trigonal HgAcO<sub>6</sub>I (P312), -3% (0001) biaxial strain by MACE-MPA-0 (machine-learned potential) -> energy relative to the unstrained structure 16.98 meV/atom, mean biaxial stress (tension positive) -5.709 GPa
trigonal Pt<sub>2</sub>WSSe<sub>5</sub> (P3m1) by rVV10 -> K<sub>0</sub> 46 GPa
BaMgTl3 (I-4m2) by HSE06 hybrid DFT -> wavenumber of the lowest-lying optical phonon at the Brillouin zone centre (negative if imaginary) 14.87 cm^-1
tetragonal W<sub>2</sub>SO<sub>5</sub> (P4mm), +1.5% biaxial (110) strain at constant perpendicular cell length by r2SCAN meta-GGA -> theoretical lowest direct bandgap 0.960 eV
trigonal TiZrHfBa<sub>3</sub>O<sub>9</sub> (P3m1) by RS-DDH+SOC -> theoretical band gap 4.51 eV
monoclinic NaC<sub>2</sub>N<sub>2</sub>Br (C2/m) by M08-HX -> theoretical band gap 8.75 eV
monoclinic C<sub>2</sub>I<sub>4</sub>S<sub>2</sub> (P2<sub>1</sub>/c) by GW (G₀W₀@PBEsol) -> theoretical lowest direct bandgap 2.466 eV
orthorhombic Mg<sub>3</sub>BeSe<sub>2</sub>Te<sub>2</sub> (Pmm2) by DFT (PBEsol) (remark: without LO-TO splitting) -> top zone-centre optical mode 453 cm^-1
monoclinic SrThRbCsS<sub>4</sub> (P2/m) by r²SCAN+SOC -> theoretical lowest direct bandgap 2.682 eV
trigonal GeSiCSn (P3m1) by DFT (PBEsol) -> volume per atom 18.3 Å³ per atom
B1 GeC by MS-PBEl -> mean density of states in a window of roughly ±0.2 eV centred on E<sub>F</sub> 0.414 states/eV per atom, mean Fermi speed 7.320 10⁵ m/s, structural energy difference relative to the R3m form 884.2 meV/atom
Ni2CuSn (P63/mmc) by DFT (PBEsol) -> K<sub>0</sub> 152 GPa